| Crystal | Case | Theory | Remark | Result |
|---|---|---|---|---|
| elementary step C<sub>2</sub>H<sub>5</sub>* + O* → C<sub>2</sub>H<sub>4</sub>* + OH* on Mo(321) | - | harmonic transition-state theory on RPBE//rev-vdW-DF2 | - | log10 k<sub>fwd</sub> (s⁻¹ per site, unit coverages) at 200 °C -2.9; log10 k<sub>fwd</sub> (s⁻¹ per site, unit coverages) at 300 °C -0.1; log10 k<sub>fwd</sub> (s⁻¹ per site, unit coverages) at 400 °C 1.8; log10 k<sub>b</sub> (s⁻¹ per site, unit coverages) at 300 °C 5.9 |
| the reaction Ir(acac)* + O* → Ir(CH3C(O)CC(CH3)O)* + OH* on Ir(211) | acac: acetylacetonate | harmonic transition-state theory on RPBE//rev-vdW-DF2 | - | log10 k<sub>fwd</sub> (s⁻¹ per site, unit coverages) at 200 °C -4.5; log10 k<sub>fwd</sub> (s⁻¹ per site, unit coverages) at 300 °C -1.4; log10 k<sub>fwd</sub> (s⁻¹ per site, unit coverages) at 400 °C 0.8; log10 k<sub>b</sub> (s⁻¹ per site, unit coverages) at 300 °C 0.4 |
| the reaction cyclo[C(C)CCHC(CC)CHCH]* → CCHC(CC)CHCHCC* on Ru(0001) precovered with 9.8 O per nm² | 1.02 nm² cell | harmonic transition-state theory on rev-vdW-DF2 | this method missed its lab check on clean surfaces' barriers; the layer rearranges into a higher form than its reference, and a lower one may exist | log₁₀ of the forward rate constant k<sub>f</sub> (s⁻¹) at 200 °C 1.1; log₁₀ of the forward rate constant k<sub>f</sub> (s⁻¹) at 300 °C 3.4; log₁₀ of the forward rate constant k<sub>f</sub> (s⁻¹) at 400 °C 5.0 |
| AlClF* → AlF* + Cl* on the Al-terminated RuAl(100) surface | - | harmonic transition-state theory on optB88-vdW//rev-vdW-DF2 | the same calculation in rev-vdW-DF2 missed its lab check on barriers | log₁₀ of the forward rate constant k<sub>f</sub> (s⁻¹) at 200 °C 9.4; log₁₀ of the forward rate constant k<sub>f</sub> (s⁻¹) at 300 °C 10.0; log₁₀ of the forward rate constant k<sub>f</sub> (s⁻¹) at 400 °C 10.4; log10 k<sub>b</sub> (s⁻¹ per site, unit coverages) at 300 °C 11.3 |
| reaction RhCp(CO)2* → Rh(CO)2* + (Cp)* on Rh(111) precovered with 1.9 (Cp) per nm² | in-plane cell area 1.57 nm² | harmonic transition-state theory on RPBE//rev-vdW-DF2 | DFT didn't follow the whole path; may be too fast, as any rise to the separated fragments isn't counted | log₁₀ of the forward rate constant k<sub>f</sub> (s⁻¹) at 200 °C -7.1; log₁₀ of the forward rate constant k<sub>f</sub> (s⁻¹) at 300 °C -3.8; log₁₀ of the forward rate constant k<sub>f</sub> (s⁻¹) at 400 °C -1.5; log10 of the reactive uptake coefficient at 300 °C, excluding site blocking by the layer -14.2 |
| formation of CH<sub>3</sub>CH<sub>2</sub>CH* and H* from CH<sub>3</sub>CH<sub>2</sub>CH<sub>2</sub>* on the Mo/N-terminated β-Mo<sub>2</sub>N(001) slab | - | harmonic transition-state theory on r2SCAN+rVV10//rev-vdW-DF2 | the same calculation in rev-vdW-DF2 missed its lab check on barriers | log₁₀ of the forward rate constant k<sub>f</sub> (s⁻¹) at 200 °C 7.4; log₁₀ of the forward rate constant k<sub>f</sub> (s⁻¹) at 300 °C 8.3; log₁₀ of the forward rate constant k<sub>f</sub> (s⁻¹) at 400 °C 9.0; log10 k<sub>b</sub> (s⁻¹ per site, unit coverages) at 300 °C 5.7 |
| splitting of surface-bound SiH into adsorbed hydrogen and silicon atoms on Co(0001) | - | harmonic transition-state theory on rev-vdW-DF2 | this method missed its lab check on barriers; the saddle is mainly another motion than the bond's breaking | log₁₀ of the forward rate constant k<sub>f</sub> (s⁻¹) at 200 °C 7.9; log₁₀ of the forward rate constant k<sub>f</sub> (s⁻¹) at 300 °C 8.8; log₁₀ of the forward rate constant k<sub>f</sub> (s⁻¹) at 400 °C 9.5; log10 k<sub>b</sub> (s⁻¹ per site, unit coverages) at 300 °C 7.5 |
| reaction Ru(cyclo[CCHCHCHCH])* → Ru* + cyclo[CCHCHCHCH]* on Ru/Si-terminated CsCl-type RuSi(110) | - | harmonic transition-state theory on r2SCAN+rVV10//rev-vdW-DF2 | the same calculation in rev-vdW-DF2 missed its lab check on barriers; no saddle, and the path may rise further | log₁₀ of the forward rate constant k<sub>f</sub> (s⁻¹) at 200 °C -5.2; log₁₀ of the forward rate constant k<sub>f</sub> (s⁻¹) at 300 °C -1.9; log₁₀ of the forward rate constant k<sub>f</sub> (s⁻¹) at 400 °C 0.4; log10 k<sub>b</sub> (s⁻¹ per site, unit coverages) at 300 °C 7.6 |